HSE06 ΔSCF on r2SCAN+rVV10 geometries gives a surface As atom (bonded to 2 Ga and In, and to Cl of the adsorbate; 0.6 Å below the adsorbate-free surface's top heavy atom) beside reacted Cl2 (split into Cl (on In) and Cl (on As)) on clean In0.5Ga0.5As(110) surface (adsorbed at a surface density of 0.69 × 10¹⁴ per cm²) (remark: its lab check passed, but had no case like this; the alloy is an ordered stand-in; other products may be lower) an As 3d5/2 CLS relative to the substrate component of 1.27 eV. PBEsol ΔSCF on r2SCAN+rVV10 geometries gives a surface As atom (bonded to H and 3 In; 0.4 Å below the adsorbate-free surface's top heavy atom) beside the adsorbed product of the step MeOH → OMe* + H* (MeOH dissociates at a bond to H) on clean InAs(110) surface (adsorbed at a surface density of 0.64 × 10¹⁴ per cm²) (remark: its lab check passed, but had no case like this; the product may have lower forms) an As 3d5/2 CLS relative to the substrate component of 0.54 eV. HSE06 ΔSCF on r2SCAN+rVV10 geometries predicts that a surface As atom (bonded to 3 Ga, and to Al of the adsorbate; 0.2 Å below the adsorbate-free surface's top heavy atom) beside intact adsorbed AlMe3 on clean GaAs(110) surface (adsorbed at a surface density of 0.74 × 10¹⁴ per cm²) (remark: its lab check passed, but had no case like this) has an As 3d5/2 CLS relative to the substrate component of 0.25 eV. PBEsol ΔSCF on r2SCAN+rVV10 geometries gives an As atom (bonded to 3 H, and to Zr of the surface) of intact adsorbed AsH3 on hydroxylated monoclinic ZrO2(-111) surface (4.5 bridging OH/nm²) (adsorbed at a surface density of 0.75 × 10¹⁴ per cm²) (remark: not checked against measurements) a XPS chemical shift of As 3d5/2 vs. As bonded to 3 H in AsH3(g) of -1.02 eV.